Simulation summary

| compound | system | method | remark | lg(k/s⁻¹) for passage over the barrier from the adsorbed state at 100 °C | lg(k/s⁻¹) for passage over the barrier from the adsorbed state at 200 °C | lg(k/s⁻¹) for passage over the barrier from the adsorbed state at 300 °C | lg(k/s⁻¹) for passage over the barrier from the adsorbed state at 400 °C |
|---|---|---|---|---|---|---|---|
| α-cristobalite SiO2(101) with 4.9 single silanols per nm² | reaction O-La(iPrCp)2* + H2O + H2O → O-La(iPrCp)(OH)* + iPrCpH + H2O (co-reactant's ligand exchange; following O-H* + La(iPrCp)3 → O-La(iPrCp)2* + iPrCpH; the grafted La is bonded to two O and two OH of the surface), 1.63 nm² cell | transition-state theory on HSE06-D3(BJ)//r²SCAN+rVV10 | r2SCAN+rVV10 missed its lab check on barriers; a higher saddle may lie on the way; the products lie above the transition state | -5.5 | -1.6 | 1.0 | 2.8 |